{"compound": "BInPSb", "space_group": "P4̄m2", "method": "PET-MAD-S 1.6 (machine-learned potential)", "formation energy from the elements [eV/atom]": 0.17}
{"compound": "PSc₂Se", "space_group": "Pmmn", "method": "r²SCAN", "formation energy from the elements [eV/atom]": -1.86}
{"compound": "CHf₂Se", "space_group": "P6₃/mmc", "method": "OFR2", "formation energy from the elements [eV/atom]": -1.33}
{"compound": "S₄Te₂Ti₃", "space_group": "P3̄m1", "method": "MS-PBEl", "remark": "doubtful: it includes the strain energy of another functional's geometry", "formation energy from the elements [eV/atom]": -1.12}